Computed values

- gas-phase ligand-exchange TS for Co(CH2CHCH2)(CO)3 + SiH(CH3)3 → CoH(CO)3 + Si(CH2CHCH2)(CH3)3, S = 0 pathway: ωB97X-D3(BJ) Co-C distance (breaking bond) 2.18 Å, Co-C Mayer bond order (breaking bond) 0.45, Si-H distance (breaking bond) 2.90 Å, Si-H Mayer bond order (breaking bond) 0.00, Co-H distance (forming bond) 1.47 Å, Co-H Mayer bond order (forming bond) 0.75